{"compound": "NpZnBaN3", "space_group": "P2_1/m", "method": "r²SCAN", "calculated band gap Eg [eV]": 1.0}